Simulation summary

compound, symmetry, case, theory, result
MgZnS2, P-4m2, -, MACE-MPA-0 (machine-learned potential), bulk modulus B 64 GPa
CuRuRhNi, F-43m, in the CuRuCoNi lattice, DFT-r2SCAN, DOS near E_F (about ±0.2 eV) 0.835 states/eV per atom; Fermi-surface average of v_F 2.246 10⁵ m/s; spin polarisation in the vicinity of the Fermi level 24.21 %; largest atomic spin magnetic moment 0.161 Bohr magnetons